* PdNiPbO₄ [Imma, no. 74]: r²SCAN+U total magnetic moment per atom 0.00 μB/atom
* Co₂PbF₈ [I4̄2m, no. 121]: r²SCAN+U E_form -2.24 eV atom⁻¹
* MnRhAs2 [P-3m1]: DFT (r2SCAN) calculated E_gap 0.00 eV
* Cu₃NiLa₂Sb₄ [P4̄m2, no. 115]: DFT (r2SCAN) Im ε_inter at ħω = 0.5 eV 35, Im ε_inter at ħω = 0.75 eV 31, Im ε_inter at ħω = 1 eV 22, Im ε_inter at ħω = 1.25 eV 23, Im ε_inter at ħω = 1.5 eV 26, Im ε_inter at ħω = 2 eV 19
* CsBaHgF6 [Imma]: DFT (r2SCAN) average Bader volume of Cs 38.6 Å3, average Bader volume of Ba 25.0 Å3, average Bader volume of Hg 16.7 Å3, average Bader volume of F 17.4 Å3
* Ir₃Tm₅ [P6₃/mcm, no. 193]: DFT (r2SCAN) spectral reflectance R(λ) at 450 nm 53 %, spectral reflectance R(λ) at 550 nm 52 %, spectral reflectance R(λ) at 633 nm 60 %, spectral reflectance R(λ) at 650 nm 60 %
* PaKRbBr₆ [P3̄1c, no. 163]: hybrid DFT (HSE06) calculated E_gap 3.41 eV
* Pt₅RhNi₆ [Immm, no. 71]: DFT (r2SCAN) Ni 3d projected DOS at the Fermi level (states/eV per Ni atom) 1.32, Rh 4d projected DOS at the Fermi level (states/eV per Rh atom) 0.88, Pt 5d projected DOS at the Fermi level (states/eV per Pt atom) 0.53
* Rh₂Zr [Pnma, no. 62]: DFT (r2SCAN) unscreened Drude plasma frequency ħω_p 2.47 eV, smallest principal Drude plasma energy ħω_p 2.16 eV, ħω of the lowest plasmon 10.33 eV, percentage of solar radiation absorbed by an opaque slab 42 %, light transmittance τv of a 10 nm layer 20 %, hyperbolic bandwidth 0.00 eV
* In₂BaTe₂Se₂ [Cccm, no. 66]: r²SCAN+rVV10 DOS-weighted average of E − E_VBM over occupied Te 5s states -10.14 eV, n(Te 5p) per atom summed over filled states 4.6, DOS-weighted average of E − E_VBM over occupied Te 5p states -1.50 eV, n(Se 4p) per atom summed over filled states 4.8, DOS-weighted average of E − E_VBM over occupied Se 4p states -1.72 eV
* UErCa₂O₆ [R3, no. 146]: r²SCAN+U magnetic moment at the uranium sites with 4f moments omitted 0.90 μB
* Mg2Ga [Pnma]: DFT (r2SCAN) perceptual lightness L* 90, CIELAB a* 0.00, CIELAB yellow-blue coordinate b* -2, C* 2
* Sc6Rh2Ga [Immm]: DFT (r2SCAN) total magnetic moment per atom 0.00 μB/atom
* RhNiGe [Pnma, no. 62]: DFT (r2SCAN) unscreened Drude plasma frequency ħω_p 2.73 eV, smallest principal Drude plasma energy ħω_p 2.36 eV, ħω of the lowest plasmon 19.86 eV, percentage of solar radiation absorbed by an opaque slab 46 %, light transmittance τv of a 10 nm layer 26 %, hyperbolic bandwidth 0.00 eV
* Ag₂PtY₃ [P3̄m1, no. 164]: DFT (r2SCAN) average interband contribution to Im(ε) in the 800–2500 nm range 35
* C₆H₈O₅ [P2/c, no. 13]: r²SCAN+rVV10 me* 1.50 mₑ
* SnLiCsS₂ [C2/m, no. 12]: r²SCAN+rVV10 effective electron mass in the b direction 0.20 mₑ, electron effective mass at 11° from the a axis 0.90 mₑ, electron effective mass at 11° from the normal to the ab plane 1.8 mₑ
* ZnAu₂Ba₅ [I4/mcm, no. 140]: DFT (r2SCAN) average volume per atom 39.8 Å3/atom
* IrCo₃ [Imm2, no. 44]: DFT (r2SCAN) first-neighbor distance r(Co–Co) 2.49 Å, Co–Ir nearest-neighbor distance 2.53 Å
* PdNiMg₂ [P4/mmm, no. 123]: DFT (r2SCAN) Ni magnetic moment 0.40 μB
* PaCr₂ZnO₈ [F222, no. 22]: r²SCAN+U net magnetization 0.23 T
* AuIrRh₂ [P4/mmm, no. 123]: DFT (r2SCAN) EFG Vzz (Rh) -0.08 ×10²¹ V/m², EFG asymmetry parameter η at the Rh site 0.00
* MgNa₂SiO₄ [Pc, no. 7]: DFT (r2SCAN) mean Bader effective charge QB of Na 0.87 e, mean Bader effective charge QB of Mg 1.74 e, mean Bader effective charge QB of Si 3.30 e, mean Bader effective charge QB of O -1.70 e
* PbInOsTh₂ [P2₁/m, no. 11]: DFT (r2SCAN) calculated band gap including spin-orbit coupling 0.00 eV
* Hg₃Fr₂Cl₈ [Cm, no. 8]: r²SCAN+rVV10 n(Hg 5d) per atom summed over filled states 9.9, DOS-weighted average of E − E_VBM over occupied Hg 5d states -5.36 eV, n(Cl 3p) per atom summed over filled states 5.6, DOS-weighted average of E − E_VBM over occupied Cl 3p states -1.43 eV
* Ti₅La₄Ca₂O₁₈ [R3̄m, no. 166]: DFT (r2SCAN) calculated lowest direct bandgap 2.80 eV
* Ba₃Rb₂Br₈ [C2/m, no. 12]: r²SCAN with spin–orbit coupling r2SCAN-calculated gap including spin-orbit effects 5.08 eV
* Sn₄Cu₃PdLa₂ [P4̄m2, no. 115]: DFT (r2SCAN) maximum ρλ over the transport axes 24.3 ×10⁻¹⁶ Ω m²
* sodium carbonate [C2/m, no. 12]: r²SCAN with spin–orbit coupling VB spin splitting 0.00 meV, k-linear spin-splitting coefficient of the valence band 0.00 eV Å, conduction band spin-splitting energy 0.00 meV, coefficient α of the linear-in-k spin splitting in the conduction band 0.00 eV Å
* SnGe₂Se₃ [P2₁/m, no. 11]: r²SCAN+rVV10 m*h,b 0.15 mₑ, effective mass of holes at 4° to the ab-plane normal 0.17 mₑ, effective hole mass along a direction 4° from the a axis 0.90 mₑ
* PbAg₂SiF₈ [P2/m, no. 10]: DFT (r2SCAN) electron DOS mass mde 0.93 mₑ, 300 K effective density of conduction-band states NC 2.2e+19 cm^-3, energy separation between the two lowest conduction bands 2.31 eV, valence-band hole effective mass 14 mₑ, effective hole mass for density of states calculations 12 mₑ, effective valence band density of states (300 K) 1e+21 cm^-3
* ZrSe [P6₃/mmc, no. 194]: DFT (r2SCAN) Im ε_inter at ħω = 0.5 eV 48, Im ε_inter at ħω = 0.75 eV 42, Im ε_inter at ħω = 1 eV 33, Im ε_inter at ħω = 1.25 eV 27, Im ε_inter at ħω = 1.5 eV 22, Im ε_inter at ħω = 2 eV 17